Computed values

| compound | symmetry | method | highest polar longitudinal frequency [cm-1] |
|---|---|---|---|
| CuIn4AlSe8 | P-42m | r2SCAN and r2SCAN+rVV10 | 372 |